DFT results

Compound, Symmetry, Method, Result
Ba4RhCu2Zn, P-6m2, r²SCAN+rVV10, 3d-projected electron count per Zn site in the occupied bands 10; band center ε_3d − EF of occupied Zn states -7.40 eV
BaNb(BO3)2, R-3, r²SCAN, 5p-projected electron count per Ba site in the occupied bands 5.9; occupied Ba 5p band center relative to the valence band maximum -14.21 eV; 4d-projected electron count per Nb site in the occupied bands 2.8; occupied Nb 4d band center relative to the valence band maximum -5.60 eV; 2p-projected electron count per B site in the occupied bands 1.0; occupied B 2p band center relative to the valence band maximum -7.93 eV